Simulation summary

Compound  System  Theory  Remark  Quadrupole coupling C_Q of ¹⁷O [MHz]
reduced-density amorphous InGaZnO4 (ρ = 5.24 g cm⁻³)  O atom (bonded to 1 In, 1 Ga and 1 Zn; 3.74 Å from the defect) (the lower in coupling of 2 such) at an O vacancy holding one H (charge +1; as H on metal; the missing O was bonded to 1 Ga and 2 Zn; nearest metals Ga at 1.9 Å, Zn at 2.1 Å, Zn at 2.2 Å, Zn at 3.0 Å and Ga at 3.0 Å)  HSE06 on r²SCAN geometries  such values missed their lab check; a learned potential made the glass; includes a lasting rearrangement of the glass  4.25